{"compound": "orthorhombic TiAlAs(010)", "space_group": "Fdd2", "system": "6.7 Å thick", "method": "revPBE", "density of states within about 0.2 eV of the Fermi level [states/eV per atom]": 0.894}